{"compound": "wurtzite AlN", "system": "complex formed by Ge at the Al position and Ge at the Al position, charge +1, spin 1/2, about Cs symmetry, nucleus: Al with 4 N at 1.87 to 1.89 Å, 3.17 Å from the atom with the most spin, mean of 2 alike", "method": "PBEsol on HSE06 geometries", "remark": "this charge is never the stable one", "²⁷Al C_Q [MHz]": -2.51, "net unpaired spin inside the atomic Voronoi polyhedron [electrons]": 0.005}
{"compound": "Co", "space_group": "P63/mmc", "system": "free-standing 0.79 nm thick (0001) film, 4 atomic layers, with 9.6 O atoms/nm² adsorbed in an ordered layer on the top face, 300 K, current along [11-20]", "method": "DFT (PBEsol)", "remark": "not checked against measurements; for the clean film: a lower magnetic state may have been missed", "ballistic conductance normalized to the clean-film value in the same crystallographic direction": 0.752}
{"compound": "gas-phase silylation Ir(acac)3 + SiH4 → Ir(SiH3)(acac)2 + Hacac", "system": "Hacac: acetylacetone (enol), acac: acetylacetonate", "method": "transition-state theory with Eckart tunneling on PW6B95-D3(BJ)//ωB97X-D3(BJ)", "remark": "not checked against measurements; part of the path wasn't followed, so the barrier may be higher", "log10 of the bimolecular rate constant in cm³/(molecule·s) at 100 °C (high-pressure limit)": -25.0, "log10 of the bimolecular rate constant in cm³/(molecule·s) at 200 °C (high-pressure limit)": -22.4, "log10 of the bimolecular rate constant in cm³/(molecule·s) at 300 °C (high-pressure limit)": -20.6, "log10 of the bimolecular rate constant in cm³/(molecule·s) at 400 °C (high-pressure limit)": -19.4}
{"compound": "the aqueous cleavage of the Si-N bond of Si(OH)F2-NHSiH3 (a cluster model of silicon nitride) by H2PO4⁻", "system": "3 further explicit waters, etchant at 1 mol/L, associative path", "method": "LC-ωPBE-D3(BJ)/SMD//B3LYP-D4", "remark": "this method missed its lab check", "free energy of the product complex with respect to the isolated reactants at 25 °C [kJ mol⁻¹]": -27.1}
{"compound": "Zn2SnO4 (P4122) with 6.25% of the Zn sites occupied by Hf (1.5×10²¹ cm⁻³)", "system": "periodic supercell, dopant charge state q = 0, site next to 6 O, undoped r2SCAN cell parameters, site point group 2, SOC not included", "method": "TASK on r²SCAN geometries", "remark": "the same calculation in HSE06 missed its lab check; another form is close in energy, and other methods may prefer it", "calculated shift in bandgap energy from the undoped to the doped crystal (host-like band edges) [eV]": -0.073}
{"compound": "cubic GaAs", "system": "complex formed by As on the Ga site and B at the Ga position, charge +1, spin 1/2, about Cs symmetry, nucleus: As with 3 Ga at 2.46 to 2.47 Å and 1 As at 2.57 Å, 4.5 Å from the atom with the most spin", "method": "PBEsol on HSE06 geometries", "⁷⁵As nuclear quadrupole coupling constant [MHz]": 115, "net unpaired spin inside the atomic Voronoi polyhedron [electrons]": 0.174}
{"compound": "gas-phase dissociative ionization e⁻ + P(NH2)(NHtBu)2 → P(NH2)(NHtBu)⁺ + NHtBu + 2 e⁻", "method": "PBE0-D3(BJ)//ωB97X-D3(BJ)", "remark": "not checked against measurements", "0 K thermochemical threshold energy [eV]": 8.69}
{"compound": "zircon-type HfSiO4", "system": "complex formed by Si on the Hf site and the O vacancy, charge +1, spin 1/2, about Cs symmetry, nucleus: O with 1 Si at 1.63 Å and 2 Hf at 2.20 to 2.23 Å, 1.63 Å from the atom with the most spin", "method": "HSE06 hybrid DFT", "remark": "this charge is never the stable one", "p contribution to the site's PAW-sphere spin magnetisation [electrons]": 0.064}
{"compound": "CH2C(CH)NH adsorbed on Al/Cu-terminated θ-CuAl2(101)", "method": "RPBE//rev-vdW-DF2", "remark": "the same calculation in rev-vdW-DF2 missed its lab check; a pose that displaces a surface atom is lower", "reaction energy to form it from the gases CH4, NH3 and H2 [eV]": 4.68}
{"compound": "Al7BN8", "space_group": "Cm", "system": "Ir at the Al position, ordered alloy, Wyckoff position 4b, coordinated by 4 N at an average distance of 1.90 Å", "method": "HSE06 hybrid DFT", "remark": "spin-orbit coupling matters here, and is left out; less sure for a partly filled d or f shell; the host's gap may be too narrow", "(-/2-) charge transition level above the VBM [eV]": 3.34, "(-/2-) charge transition level below the CBM [eV]": 1.71, "(2-/3-) charge transition level above the VBM [eV]": 4.09, "(2-/3-) charge transition level below the CBM [eV]": 0.95, "(3-/4-) charge transition level above the VBM [eV]": 4.41, "(3-/4-) charge transition level below the CBM [eV]": 0.63}
{"compound": "reaction Ru(cymene)(chd)* + O* → Ru(cyclo[C(C(CH3)2)CHCHC(CH3)CHCH])(chd)* + OH* on Ru(0001) precovered with 5.0 O per nm²", "system": "1.59 nm² cell, chd: 1,3-cyclohexadiene, cymene: p-cymene", "method": "optB88-vdW//rev-vdW-DF2", "remark": "the same calculation in rev-vdW-DF2 missed its lab check on clean surfaces' barriers; the clean surface's cell may differ in width", "change in transition-state energy from the clean surface, with both energies relative to the gas [eV]": 1.04}
{"compound": "alpha-GaN", "system": "Au at the Ga position, charge -1, spin 1/2, about C3v symmetry, nucleus: Ga with 4 N at 1.88 to 1.96 Å, 3.21 Å from the atom with the most spin, mean of 6 alike", "method": "HSE06 hybrid DFT", "⁶⁹Ga quadrupolar coupling constant C_Q [MHz]": -17.3, "η": 0.13, "net unpaired spin inside the atomic Voronoi polyhedron [electrons]": -0.001, "p contribution to the site's PAW-sphere spin magnetisation [electrons]": -0.001}